Simulation summary

| formula | system | theory | remark | change in the mean electrostatic potential at WS2's atoms relative to the polar layer's [V] |
|---|---|---|---|---|
| WS2 monolayer on a polar CuInP2Se6 monolayer | 2×2 stacked on 1×1, lattice mismatch accommodated by straining the polar layer, when its dipole moment, initially directed away from WS2, is reversed | rev-vdW-DF2 with spin-orbit coupling | not checked against measurements | 0.312 |